Simulation summary

At the r2SCAN+rVV10 level, KTmGeCl₆ [P312] shows an E_f of -2.03 eV atom⁻¹.
According to r²SCAN, AgRh₂S₄ [Fd3̄m] has a minimum Rh–S interatomic distance of 2.37 Å and a minimum Ag–S interatomic distance of 2.46 Å.
At the r2SCAN+rVV10 level, SnGe₂Te₃ [Immm] shows a minimum Ge–Te interatomic distance of 2.96 Å and a minimum Sn–Te interatomic distance of 3.04 Å.
At the r2SCAN+rVV10 level, C₁₂H₂₄Br₂CaN₆O₇ [C2] shows a bulk modulus of 18 GPa.
At the r2SCAN+rVV10 level, SrRhSb [P21/c] shows an interband ε2 at 3 eV of 8.6 and an interband ε2 at 5 eV of 5.4.
According to r²SCAN, RbCr5Se8 [C2/m] has a hole eff. mass (14° from [101̄]) of 0.65 m_0, a hole effective mass along b of 2.1 m_0 and a hole eff. mass (25° from [101]) of 9.7 m_0.
According to r²SCAN, NaLaMgTeO₆ [P2₁/m] has an average QTAIM charge of Na of 0.90 e, an average QTAIM charge of La of 2.18 e, an average QTAIM charge of Mg of 1.78 e, an average QTAIM charge of Te of 3.46 e and an average QTAIM charge of O of -1.39 e.
At the r2SCAN + SOC level, NH₄NbO(C₂O₄)₂·4H₂O [P2₁/m] shows a valence-band spin splitting of 0.00 meV, a coefficient α of the SOC-induced valence-band spin splitting of 0.00 eV Å, a conduction-band spin splitting Δc of 0.00 meV and a spin-splitting parameter α of the conduction band of 0.00 eV Å.